Simulation summary

elementary step *O2 → 2 *O on Rh(211) in the presence of 1.7 adsorbed EtCp per nm², 1.78 nm² cell by r2SCAN+rVV10//rev-vdW-DF2 (remark: the same calculation in rev-vdW-DF2 missed its lab check on clean surfaces' barriers; it may split as it lands; the slab's lower magnetic state isn't used) => reaction barrier measured from the adsorbed reactant 0.25 eV